Calculated properties

Calculations on GaAlAsSb in R3m with rev-vdW-DF2 yield an elastic modulus C44 of 28.32 GPa. Calculations on TaVRe2 in P2/m with PET-MAD-S 1.6 (machine-learned potential) yield an E_f of -0.25 eV atom⁻¹. Calculations on a sheet of GaSe with PBE0@PBE yield a computed VBM–CBM gap of 3.66 eV. With HSE06@PBE, we obtain for ordered PtS1.4Se0.6 in P3m1 (remark: doubtful: the k-points may have missed a band edge, or a crossing of bands) a computed direct band gap of 1.067 eV. Calculations on a sheet of Hf2Te2P (on the lattice of Ti2Te2P) with DFT-LDA yield a density of states within about 0.2 eV of the Fermi energy of 0.437 states/eV per atom. With GGA-PBE, we obtain for a sheet of Ge a minimum optical phonon frequency ω_min at the Γ point (imaginary modes negative) of -148.3 cm^-1. With DFT-LDA, we obtain for ordered InSb0.75P0.25 in P-43m (lattice fixed to that of In4As3P) an average distance from each atom to its closest neighbor of 2.518 Å and a mean Sb-site bond distance (CN = 4) of 2.640 Å. With GGA-PBEsol, we obtain for ZrTa2C3 in P-3m1 a minimum optical phonon frequency ω_min at the Γ point (imaginary modes negative) of 104.3 cm^-1.